First-principles data

| compound | symmetry | case | functional | result |
|---|---|---|---|---|
| CrSiP2ON5 | Cm | temperature: 300, grain: 20 | r2SCAN meta-GGA | share of the heat-carrying phonons' scattering that is by four-phonon collisions at 300 K by the Boltzmann equation in r2SCAN 2.6 %; free path beyond which half of the heat is carried at 300 K by the Boltzmann equation in r2SCAN 174.3 nm |
| Sr2Mg2Cu3Zn12 | R-3m | - | r2SCAN meta-GGA | net magnetic moment 0.00 μB/atom |
| Ru2TiGe | Fm-3m | (100) surface | r2SCAN meta-GGA | work function 3.49 eV |
| Sr2InO(OH)3 | P3m1 | - | r2SCAN meta-GGA | volume 16.5 Å³/atom |
| Cu3Se4 | P-3m1 | (0001)-oriented surface | r²SCAN+rVV10 | surface energy 0.27 J/m2 |
| Mg2Ta2V2O9 | P-3c1 | - | r2SCAN meta-GGA | formation energy -2.86 eV/atom |
| FeCo6Pt3 | C2/m | - | r2SCAN meta-GGA | formation energy -0.08 eV/atom |
| Be2(NH3)B2N2F4 | P3 | - | HSE06 with spin-orbit coupling where it matters, averaged at 300 K, over all directions | mean hole mass in HSE06 1.02 mₑ |
| Ge3Te4 | R-3m | - | rev-vdW-DF2 | density 6.28 g/cm³; energy above competing phases 29 meV/atom; states at Fermi level 0.65 per eV per atom |
| HfZrCu | P4/nmm | (100)-oriented surface | r2SCAN meta-GGA | work function 3.53 eV |
| Li12B2P3O4(PO4)3 | P21 | - | HSE06 hybrid DFT | theoretical band gap 1.94 eV |
| TiCu3 | P4/nmm | - | r2SCAN meta-GGA | volume 12.8 Å³/atom |
| BaSn2WO6 | R-3 | - | r2SCAN meta-GGA | formation energy -2.04 eV/atom |
| Cu2Zn2Ga | P-3m1 | - | r2SCAN meta-GGA | bulk modulus 110 GPa |
| Al4SnGeSb4 | R3m | - | HSE06 hybrid DFT | theoretical band gap 0.96 eV |
| YRuGeH | P4/nmm | - | r2SCAN meta-GGA | net magnetic moment 0.00 μB/atom |